Q: What does r2SCAN+rVV10 give for a short-circuited Mo(110)/ZrO2(001)/Mo(110) capacitor with a polar Pca2_1 film (8 cation planes thick, bcc Mo strained to fit the film, abrupt single-domain model, polarization counted from cubic fluorite, with 1/2 O removed and 1/2 F added for each outermost cation at its top interface, polarized away from the top interface, planes counted from the interface that the polarization points away from) (remark: not checked against measurements)?
A: The mean QTAIM charge of the cations in cation plane 7 is 2.67 e and the mean QTAIM charge of the cations in cation plane 8 is 2.27 e.

Q: What does r2SCAN give for a Zn atom (bonded to 3 O; to 4 O without the defect; 2.70 Å from the defect) at interstitial H (charge -1; as a hydroxyl; nearest metals Zn at 2.5 Å, Ga at 2.7 Å, Zn at 2.7 Å, In at 2.9 Å and In at 2.9 Å) in amorphous In-Ga-Zn oxide (In:Ga:Zn = 2:1:3) (remark: such values missed their lab check; a learned potential made the glass; it may ionize in a larger cell; metals trap two of the electrons, and in HSE06 such forms are almost never as stable as charge +1; includes a lasting rearrangement of the glass)?
A: The ⁶⁷Zn quadrupolar coupling constant C_Q is -22.5 MHz and the asymmetry parameter of the nuclear quadrupole interaction is 0.15.

Q: What does HSE06 give for the O-Ge pair (O_i–Ge_La) in hexagonal La2O3 in P-3m1, no. 164 (charge +2, spin 1/2, about C1 symmetry, nucleus: La with 8 O at 2.31 to 3.20 Å, 2.58 Å from the atom with the most spin)?
A: The Voronoi spin population of the atom is -0.002 electrons and the d-orbital spin population in the atom's PAW sphere is -0.002 electrons.

Q: What does r2SCAN+rVV10 give for the reaction La-O-H* + SiH3(NiPr2) → La-O-SiH3* + HNiPr2 (next cycle's ligand exchange; following O-H* + LaCp3 → O-La(C5H5)2* + CpH and then O-La(C5H5)2* + H2O → O-La(C5H5)(OH)* + CpH and then O-La(C5H5)(OH)* + H2O → O-La(OH)2* + CpH; the grafted La is bonded to two O and two OH of the surface) on α-cristobalite SiO2(101) with a single-silanol density of 4.9 nm⁻² (1.63 nm² supercell) (remark: not checked against measurements; the reference surface relaxed to a lower form; the starting fragment isn't quite the equation's)?
A: The reactant Ead (negative for exothermic adsorption) is -1.14 eV, the energy of the separated products relative to the separated reactants is -0.54 eV, the reaction energy ΔE at the best site sampled, with reactants and products at infinite separation is -0.67 eV, the net energy change for adsorption plus surface reaction, starting from separated reactants and excluding product desorption is -1.30 eV and the desorption energy of the gas-phase product is 0.76 eV.

Q: What does ωB97M-V//ωB97X-D3(BJ) give for WCl5F + HF → WCl4F2 + HCl (gas-phase protonolysis)?
A: The Eckart tunnelling factor κ at 100 °C for the highest TS is 1.2, the Eckart tunnelling factor κ at 200 °C for the highest TS is 1.1, the Eckart tunnelling factor κ at 300 °C for the highest TS is 1.1 and the Eckart tunnelling factor κ at 400 °C for the highest TS is 1.

Q: What does CCSD(T)//ωB97X-D3(BJ) give for the gas-phase dissociative electron attachment e⁻ + La(OMe)3 → La(OMe)2⁻ + OCH3 (remark: not checked against measurements)?
A: The 0 K thermochemical threshold energy is 3.86 eV.

Task: estimate the r2SCAN on r2SCAN+rVV10 geometries result for the reaction Si-O + H2 → Si-H + H-O of one molecule with one Si-O bond in amorphous ZrSiO4 (lowest found in a search over such bonds) (remark: barely checked against measurements; a learned potential made the glass; probably about 0.2 eV too low, to judge by coupled cluster on molecules; the search is unsure in glasses with a metal; the attacked bond doesn't fully break).
Answer: relative TS energy ΔETS (w.r.t. the gas-phase reactant and guest-free glass) 1.46 eV

Task: estimate the r2SCAN ΔSCF on r2SCAN+rVV10 geometries result for a surface Si atom (bonded to H and 2 Si, and to O of the adsorbate; 0.3 Å above the adsorbate-free surface's top heavy atom; one of 2 alike) beside reacted RuO4 (split into HO3Ru (with H from the slab, on Si) and O (on Si)) on hydrogen-passivated Si(110) surface with one H per outermost Si atom (at a coverage of 0.80/nm²) (remark: its lab check passed, but had no case like this; other products may be lower).
Answer: EB(Si 2p3/2) (adsorbate-free surface E_vac = 0, calibrated to one experimental line) 104.57 eV, Si 2p3/2 BE shift from the substrate signal 0.69 eV, initial-state component of the Si 2p3/2 binding energy shift with respect to the substrate line 0.04 eV and final-state contribution to the Si 2p3/2 core-level shift relative to the substrate peak 0.65 eV

Task: estimate the r2SCAN result for solute Sb atoms in Zr in P6_3/mmc, no. 194 (remark: this method missed its lab check on differences between solutes).
Answer: equilibrium activation energy for diffusion by the vacancy mechanism, relative to its most stable site 3.10 eV

Task: estimate the HSE06 result for the vacancy-Nb pair (V_O–Nb_Hf) in monoclinic HfO2 in P2_1/c, no. 14 (charge -2, spin 1/2, on the O site with 4 Hf at a mean 2.20 Å, about C1 symmetry, nucleus: Hf with 6 O at 2.01 to 2.31 Å, 3.1 Å from the atom with the most spin) (remark: hardly checked against measurements for such a metal; the isotropic part lacks core polarization).
Answer: isotropic component of the ¹⁷⁷Hf hyperfine tensor -18.9 MHz and ¹⁷⁷Hf dipolar HFC A_dip (A∥ = A_iso + 2A_dip) 0.68 MHz

Q: What does r2SCAN give for an O atom (bonded to 1 In, 1 Ga and 2 Zn; to 1 In, 1 Ga and 1 Zn without the defect; 2.98 Å from the defect) at an O vacancy (charge +2; the missing O was bonded to 1 Ga and 2 Zn; nearest metals Zn at 2.3 Å, Zn at 2.4 Å, Zn at 2.9 Å, Ga at 3.0 Å and Ga at 3.1 Å) in amorphous In-Ga-Zn oxide (In:Ga:Zn = 1:3:6) (remark: not checked against measurements; a learned potential made the glass; includes a lasting rearrangement of the glass; without the cell's charged background, about 0.2 eV higher per unit of positive charge; with the core hole its sign may differ)?
A: The O 1s BE shift (initial state only) vs. mean O BE of the defect-free film is 0.33 eV and the ΔEB(O 1s, initial state) with respect to the same site in the defect-free cell is 0.57 eV.

Task: estimate the G0W0@ωB97X-D3(BJ)//ωB97X-D3(BJ) result for gaseous AlCl(NiPr2) (name: chloro(diisopropylamido)aluminium) (remark: not checked against measurements).
Answer: binding energy of occupied level 1 counted down from the HOMO, degenerate levels counted once 8.2 eV, binding energy of occupied level 2 counted down from the HOMO, degenerate levels counted once 8.6 eV, binding energy of occupied level 3 counted down from the HOMO, degenerate levels counted once 11.1 eV, binding energy of occupied level 4 counted down from the HOMO, degenerate levels counted once 11.7 eV, binding energy of occupied level 5 counted down from the HOMO, degenerate levels counted once 11.8 eV and binding energy of occupied level 6 counted down from the HOMO, degenerate levels counted once 12.1 eV

Q: What does B3LYP-D4/C-PCM give for the first transition state in the aqueous cleavage of the Si-O bond of Si(CH3)(OH)2-OSiH3 (a cluster model of a low-k organosilicate) by OH⁻ (2 further explicit waters, etchant at 1 mol/L, associative path; at this point: Si-O forms)?
A: The Si–O distance to the leaving group is 1.705 angstrom, the imaginary frequency magnitude is 162 cm^-1, the d(Si–O) of the forming bond is 2.355 angstrom and the forming bond–leaving group bond angle is 178 degrees.

Task: estimate the LDA result for a (110)-oriented BaTiO3/BaZrO3 perovskite superlattice (alternating 1 and 1 cation layers, zero stress, space group P4mm, pseudocubic axes with a ≤ b) (remark: the same calculation in r2SCAN+rVV10 missed its lab check; the cell is polar, so this may be a frozen ferroelectric's response).
Answer: soft TO mode frequency for E ∥ a 140 cm^-1, soft-mode frequency along the b axis 140 cm^-1, ω_soft (E ∥ c) 135 cm^-1, soft-mode share of the a-axis lattice permittivity 0.40, soft-mode share of the b-axis lattice permittivity 0.40 and soft-mode fraction of the ionic dielectric constant along c 0.50

Q: What does r2SCAN+rVV10 on rev-vdW-DF2 geometries give for an ordered monolayer of the sulfonic acid C4H10O3S (R-SO3H → RSO3* + ½ H2, R = butyl) on bare Au(111) (3.92 molecules per nm², 2 per cell) (remark: not checked against measurements; without the herringbone reconstruction)?
A: The energy change per molecule on reaction of the gas with the uncoated surface (negative if energy is released) is -0.55 eV and the surface work function prior to functionalisation is 5.30 eV.

Task: estimate the HSE06 result for a near-interface Si vacancy bearing 3 H atoms in the Si2N2O/Si(001) stack (in the silicon, 3.5 Å away from interface 1) (remark: one site in one model; a broken-symmetry spin state; includes a wider rearrangement of the stack; not checked against measurements).
Answer: binding energy against dissociation into 3 free H atoms (positive = bound), with charge 0 conserved 10.21 eV

Q: What does LAK on r2SCAN geometries give for a Zn atom (bonded to 5 O at 1.90 to 2.40 Å) in amorphous gallium zinc oxide with an atomic Ga:Zn ratio of 1:1 (non-defective cell, melt-quench realization 5) (remark: such values missed their lab check; a learned potential made the glass)?
A: The ⁶⁷Zn quadrupolar coupling constant C_Q is 28.1 MHz.

Task: estimate the LAK on r2SCAN geometries result for a Zn atom (bonded to 4 O; 3.76 Å from the defect) at interstitial H (charge -1; as a hydroxyl; nearest metals Zn at 2.4 Å, Zn at 2.5 Å, Zn at 2.7 Å, Zn at 2.8 Å and Zn at 2.8 Å) in amorphous indium zinc oxide with an atomic In:Zn ratio of 1:5 (remark: such values missed their lab check; a learned potential made the glass; it may ionize in a larger cell; metals trap two of the electrons, and in HSE06 such forms are almost never as stable as charge +1).
Answer: ⁶⁷Zn quadrupolar coupling constant C_Q -27.9 MHz

Q: What does HSE06 give for V_Ga near the interface of SiO2 with the (1-100) face of GaN (4.3 Å deep in GaN, measured from interface 2, 4-fold coordinated by N) (remark: one site in one model; shallow levels aren't counted; the defect moves or rebonds away from this site)?
A: The stable charge state at the VBM of GaN is 3 e and the stable charge state at the CBM of GaN is -3 e.

Task: estimate the r2SCAN ΔSCF on HSE06 geometries result for an N atom (bonded to 3 Si at 1.71 to 1.80 Å; 0.0 Å from the defect's centre; 3.2 Å into the amorphous Si3N4 from the interface at the Ga face (0001) of GaN) at an N dangling bond (backed by two Si) (charge -1; 3.2 Å into the amorphous Si3N4 from the interface at the Ga face (0001) of GaN) in a stack of Si3N4 on the polar faces of GaN (remark: atoms' shifts narrowly missed their lab check; one small model of the interface; the defect has rebonded away from its first site).
Answer: N 1s CLS vs. the same atom with the defect absent -0.99 eV

Task: estimate the PBE0-D3(BJ)//ωB97X-D3(BJ) result for Nb(OH)2Cl3 + H2O → Nb(OH)3Cl2 + HCl (gas-phase protonolysis) (remark: the same calculation in ωB97M-V missed its lab check on transition metals' reaction enthalpies).
Answer: enthalpy change from reactants to products at 298 K 7.8 kJ/mol

Q: What does transition-state theory on r2SCAN+rVV10 give for the reaction Ti-O + NH3 → Ti-NH2 + H-O of one molecule with one Ti-O bond in SrTiO3 glass (one reaction site chosen for a low transition state: 1.77 Å bond, attacked Ti 5-fold coordinated by O, leaving O linked to 1 Ti and 3 Sr, making angles of 91°, 100° and 147° with the bond) (remark: not checked against measurements; a learned potential made the glass; other bonds change too; may be several orders of magnitude too high; the search is unsure in glasses with a metal; the attacked bond doesn't fully break; no tunnelling or back reaction)?
A: The lg r at 25 °C (reaction frequency r per bond in s⁻¹, gas uptake equilibrated at 1 bar) is -3.5.

Q: What does DD-RSH-CAM give for Ta in an interstitial position (Ta_i) in MgAl2O4 spinel in Fd-3m, no. 227 (remark: a lower state may be missing; spin-orbit coupling matters here, and is left out; less sure for a partly filled d or f shell; a charge may not be stable; the host's gap may be too wide; this method missed its lab check)?
A: The acceptor ionization energy (-/0) is 8.37 eV, the (-/0) charge transition level below the CBM is 0.87 eV, the (2-/-) charge transition level above the VBM is 8.39 eV, the (2-/-) charge transition level below the CBM is 0.85 eV, the (3-/2-) charge transition level above the VBM is 9.02 eV and the (3-/2-) charge transition level below the CBM is 0.21 eV.

Task: estimate the r2SCAN+rVV10 result for the band of the torsion of NH2 bonded to Si (mixed with the wag of NH2 bonded to Si; one mode per cell) at the reacting site after the step N-H* + HfCl4 → N-HfCl3* + HCl on amorphous Si3N4 with 4.3 NH2 and 4.3 NH per nm² (1.2 nm² cell) (remark: one small patch, and a learned potential made the glass; the product may have lower forms; less sure, as it couples to atoms that were held).
Answer: relative contribution of the named vibration to the band 59 %

Q: What does rev-vdW-DF2 give for Bi/MgO(100) (single adatom, bare surface) (non-reacted adsorption configuration) (remark: the same calculation in r2SCAN+rVV10 missed its lab check)?
A: The atomic binding energy to the surface, referenced to the atom in vacuum (positive if bound) is 0.53 eV.

Q: What does binary-encounter-Bethe (BEB) theory on Hartree-Fock orbitals with an ωB97M-V threshold give for gaseous InCl(OiPr) (name: chloro(isopropoxo)indium) (remark: this method missed its lab check)?
A: The total electron-impact ionization cross section at the peak is 16.1 Å².

Task: estimate the r2SCAN ΔSCF result for an In atom (with a share of the trapped electrons; neighbours O at 2.18, 2.19, 2.22, 2.31 and 2.49 Å; nearest metal Ga at 2.79 Å; 4.82 Å from the defect) at an O vacancy holding one H (charge -1; as H on metal; the missing O was bonded to 1 In and 2 Ga; nearest metals Ga at 1.7 Å, In at 2.0 Å, Ga at 3.0 Å, Ga at 3.5 Å and Ga at 3.5 Å) in amorphous indium gallium oxide with an atomic In:Ga ratio of 1:1 (remark: not checked against measurements; a learned potential made the glass; it may ionize in a larger cell; metals trap two of the electrons, and in HSE06 such forms are almost never as stable as charge +1; includes a lasting rearrangement of the glass; without the cell's charged background, about 0.2 eV higher per unit of positive charge).
Answer: indium 3d core-level binding energy minus its mean value in the film without defects -0.56 eV

Q: What does rev-vdW-DF2 give for the band of the O-H stretch of weakly hydrogen-bonded OH bonded to Zr (one mode per cell) at the reacting site after the step O-HfCl3* + H2O → O-HfCl2(OH)* + HCl (earlier: HfCl4 binds at O-H and loses Cl as HCl) on hydroxyl-covered monoclinic ZrO2(-111) with 4.5 bridged OH groups per nm² (cell area 1.3 nm²) (remark: such values missed their lab check in r2SCAN+rVV10; the product may have lower forms)?
A: The harmonic vibrational wavenumber ν̃ is 3627 cm^-1.

Task: estimate the binary-encounter-Bethe (BEB) theory on G0W0 levels//ωB97X-D3(BJ) result for gaseous Y(NH2)3 (name: triamidoyttrium) (remark: not checked against measurements).
Answer: total electron impact ionisation cross-section at 70 eV 14.2 Å², total electron impact ionisation cross-section at 100 eV 13.8 Å², total electron impact ionisation cross-section at 200 eV 10.9 Å², total electron impact ionisation cross-section at 500 eV 6.41 Å² and total electron impact ionisation cross-section at 1000 eV 3.88 Å²

Q: What does HSE06 on HSE06+D3(BJ) geometries give for an O atom (bonded to 3 Si at 1.76 to 1.80 Å; 4.4 Å from the defect's centre; 5.5 Å into the amorphous SiO2 from the interface) at an O vacancy (charge +2; 1.8 Å into the amorphous SiO2 from the interface) in a stack of amorphous SiO2/monolayer MoS2 stack (remark: one small model of the interface; includes a wider rearrangement of the stack)?
A: The oxygen partial atomic charge (IAO scheme, ground state) is -0.83 e.

Task: estimate the r2SCAN result for an O atom (bonded to 3 In; 2.73 Å from the defect) at an O vacancy holding one H (charge -1; as H on metal; the missing O was bonded to 3 In and 1 Ga; nearest metals Ga at 1.7 Å, In at 1.9 Å, In at 2.4 Å, In at 2.5 Å and In at 3.6 Å) in amorphous indium gallium oxide with an atomic In:Ga ratio of 3:1 (remark: such values missed their lab check; a learned potential made the glass; it may ionize in a larger cell; metals trap two of the electrons, and in HSE06 such forms are almost never as stable as charge +1).
Answer: oxygen-17 quadrupolar coupling C_Q 4.03 MHz and asymmetry parameter of the nuclear quadrupole interaction 0.63

Q: What does RPBE + transition-state theory with a kT/h prefactor give for a normal Hf-O bond in the near-interface region of HfSiO4 on Si(001) (1.4 Å into the amorphous HfSiO4 from interface 1, the upper (001) face of Si against HfSiO4, total charge 0, reaction: Hf-O + H2O → Hf-OH + H-O) (remark: one path at one site in one model; the bonds that change differ from those named; not checked against measurements)?
A: The log10 of the ZPE-corrected forward rate constant in s⁻¹ at 125 °C is -7.9, the log10 of the ZPE-corrected forward rate constant in s⁻¹ at 400 °C is 0.8, the log10 of the backward rate constant in s⁻¹, including ZPE correction, at 125 °C is 5.9 and the log10 of the backward rate constant in s⁻¹, including ZPE correction, at 400 °C is 9.0.